DFT results

Q: What does DFT-PBEsol give for Y2VAsO8 (space group I-4m2)?
A: The directionally averaged hole effective mass (harmonic mean) is 3.572 mₑ.

Task: estimate the MS0 result for vanadium at the palladium position in FeSi-type PdAl (V doping level: 12.5%).
Answer: DOS within ~0.4 eV of E_F 0.298 states/eV per atom, electron spin polarization in an energy window around E_F 11.18 %, total magnetic moment per cell 3.328 μ_B and largest single-site spin moment (m_max) 2.405 μ_B

Task: estimate the r2SCAN+rVV10 result for the (110) RhPt2Ni2Al5 surface (space group P4/mmm) (t_film = 4.2 Å).
Answer: surface energy 1.87 J/m²

Q: What does PBEsol+DMFT give for AgCrP2S6 (space group P2/c) (remark: not the ground state)?
A: The largest screened d-shell local moment in the paramagnetic phase is 3.142 μ_B and the max. d-shell μ_inst is 3.350 μ_B.

Task: estimate the DFT-HSE06 result for neutral V_Au in KTlAu2Te2 (space group P-3m1) (supercell of 24 atoms).
Answer: DOS within ~0.4 eV of E_F 0.155 states/eV per atom

Q: What does AM05 give for Zr2RhNiCu2In2 (space group P-4m2)?
A: The DOS within ~0.4 eV of E_F is 0.582 states/eV per atom.

Task: estimate the rVV10 result for 4H(b)-TaSe2 (remark: doubtful: the cell may not be fully relaxed).
Answer: c-axis length 25.32 angstrom
In experiments on it, a = 3.46, c = 25.18 Å (4H(b)).

Task: estimate the r2SCAN+D3(BJ)-ATM result for the (100) surface of SrLaGaO4 (space group I4mm) (7.7 Å film).
Answer: conduction band minimum below the vacuum level 1.68 eV

Task: estimate the RPA@r2SCAN result for Cd2Au2InSn (space group P-4m2).
Answer: energy relative to the composition-weighted average of CdAuSn and CdAuIn in their F-43m forms 0.842 meV atom⁻¹

Task: estimate the WC result for F_O (site 1 of 3) in La2Si2O7 (space group C2/m) (1-in-21 replacement) (remark: doubtful: the run may have ended in a false, metastable or unconverged electronic or spin state).
Answer: total magnetic moment per cell 0.000 μ_B and largest single-site spin moment (m_max) 0.000 μ_B

Q: What does DFT-HSE06 give for Pd5AgP (space group P4/mmm)?
A: The DOS within ~0.4 eV of E_F is 0.317 states/eV per atom.

Task: estimate the HISS+SOC result for the (110) LiZrRhPb surface (space group F-43m) (t_film = 11.5 Å).
Answer: computed E_g^dir 0.234 eV

Q: What does DFT-PBEsol give for the (110) Ba2ZnIn surface (space group Fm-3m) (t_film = 14.5 Å)?
A: The DOS within ~0.2 eV of E_F is 0.886 states/eV per atom.

Q: What does DFT-r2SCAN give for Ge substituting for In in CrVO4-type InPO4 (space group Cmcm) (1 in 6)?
A: The a-axis length is 5.331 angstrom, the lattice parameter b is 8.005 angstrom, the c-axis length is 6.776 angstrom, the average bond length at the dopant site (6 nearest neighbors) is 2.112 angstrom and the change in cell volume per atom is -0.899 %.

Task: estimate the DFT-PBEsol result for ScAl2Si (space group I-4m2).
Answer: DOS within ~0.2 eV of E_F 0.343 states/eV per atom, average Fermi velocity 6.302 10⁵ m/s, polycrystalline shear modulus in the Voigt-Reuss-Hill approximation 78.31 GPa, VRH Young's modulus 185.2 GPa, c11 171.2 GPa and c12 78.79 GPa

Q: What does DFT-PBEsol give for La3Co2Ni4 (space group C2/m)?
A: The enthalpy of formation is -0.17 eV per atom.

Q: What does DFT-r2SCAN give for Hg substituting for In in Pd7In (space group Fm-3m) (1 in 4)?
A: The a-axis length is 7.905 angstrom, the average bond length at the dopant site (12 nearest neighbors) is 2.812 angstrom and the change in cell volume per atom is 0.141 %.

Task: estimate the DFT-HSE06 result for a (001) surface slab of CsLiPbSe2 (~10 Å thick, indexed on the ordered crystal's axes, outermost Cs replaced by Tl).
Answer: computed band gap E_g 1.58 eV

Q: What does DFT-HSE06 give for Gd_Nb (8-fold site) in Nb5Si3 (space group P6_3/mcm) (1-in-20 replacement)?
A: The ΔE_sub is 2.79 eV.

Q: What does PET-OMat-S (machine-learned potential) give for the (110) RuCuAl3 surface (space group I4mm) (t_film = 4.4 Å)?
A: The surface energy is 1.34 J/m².

Task: estimate the DFT-HSE06 result for the (10-10) BaIr surface (space group P6_3/mmc) (t_film = 11.3 Å) (remark: doubtful: it includes the strain energy of another functional's geometry).
Answer: surface energy 0.71 J/m²

Task: estimate the DFT-PBEsol result for the (010) surface of NaAgN2O4 (space group Fdd2) (8.3 Å film).
Answer: conduction band minimum below the vacuum level 4.14 eV

Task: estimate the DFT-HSE06 result for Si substituting for Ge in In2SnGeTe4 (space group P2/m) (1 in 4).
Answer: ΔE_sub 0.68 eV

Task: estimate the PET-OMat-S (machine-learned potential) result for the (010) Ag5SnSe6 surface (space group C2/m) (t_film = 17.3 Å).
Answer: surface energy 0.38 J/m²

Q: What does DFT-PBEsol give for the (010) surface of InGa2P2Sb (space group Imm2) (10.3 Å film)?
A: The surface energy is 0.65 J/m².

Q: What does DFT-r2SCAN give for the (0001) surface of La2Pt6Zn (space group P-3m1) (18.2 Å film) (remark: doubtful)?
A: The workfunction is 4.80 eV.

Task: estimate the DFT-r2SCAN result for the (101) Nb4CrSi3 surface (space group I4/mcm) (t_film = 8.8 Å).
Answer: surface energy 2.43 J/m²

Task: estimate the SOGGA result for SrCaAu2Ga2 (space group C2/m).
Answer: DOS within ~0.4 eV of E_F 0.536 states/eV per atom

Q: What does HSE12s give for a 2D sheet of ZrSnSe4 (space group Cmc2_1) (3L)?
A: The valence band maximum below the vacuum level is 5.25 eV.

Q: What does DFT (LDA) give for Lu2C3N6 (space group R32) (remark: doubtful: it includes the strain energy of another functional's geometry)?
A: The enthalpy of formation is -0.90 eV per atom.

Task: estimate the PET-OMat-S (machine-learned potential) result for neutral V_Ge in SrMgGaGe2 (space group I-4m2) (vs. pure elements, 25 atoms/cell).
Answer: formation energy 0.53 eV

Q: What does DFT-HSE06 give for HfTiNiSi3 (space group Amm2) (remark: doubtful: it includes the strain energy of another functional's geometry)?
A: The enthalpy of formation is -0.50 eV per atom.